DFT results

Task: estimate the r2SCAN result for Al₅AgLa (P4/mmm).
Answer: interband contribution to ε_2 at 3 eV 15 and interband contribution to ε_2 at 5 eV 6.7

Q: What does r2SCAN give for Zn₂AuMgLa (Imm2)?
A: The Mg quadrupolar coupling magnitude is 5.73 MHz and the highest nuclear quadrupole resonance frequency of magnesium is 1.70 MHz.

Task: estimate the r2SCAN shifted to the HSE06 gap result for Cs2Ti6O13 (C2/m).
Answer: static index of refraction (electronic only) 2.13, electronic contribution to the dielectric constant 4.56, refractive index at 589 nm 2.20, Δn (long-wavelength limit) 0.087, refractive-index anisotropy at 589 nm 0.091 and Abbe value 23

Task: estimate the r2SCAN result for SnAg₂Ca₂ (P4/mbm).
Answer: V_zz(Sn) 6.86 ×10²¹ V/m² and asymmetry parameter η of the Sn EFG tensor 0.00

Q: What does r2SCAN+rVV10 give for La₂GeAt₂ (R-3m)?
A: The conduction-band effective mass parallel to the ab plane is 0.32 m0 and the m_e*[001] is 23 m0.

Task: estimate the r2SCAN result for Mn₂Sc₂Ge₂C (I4/mmm).
Answer: Mn quadrupolar coupling magnitude 79.5 MHz, highest nuclear quadrupole resonance frequency of manganese 23.8 MHz, V_zz(Ge) 3.61 ×10²¹ V/m², asymmetry parameter η of the Ge EFG tensor 0.00, Ge quadrupolar coupling magnitude 17.1 MHz and highest nuclear quadrupole resonance frequency of germanium 2.85 MHz

Q: What does r2SCAN give for Au₄Na₄Rb₃ (Immm)?
A: The E_form is -0.25 eV per atom.

Task: estimate the r2SCAN+rVV10 result for K3NaNp2S6 (C2/m).
Answer: V_zz(Na) 0.39 ×10²¹ V/m², asymmetry parameter η of the Na EFG tensor 0.28, Na quadrupolar coupling magnitude 0.972 MHz and highest nuclear quadrupole resonance frequency of sodium 0.492 MHz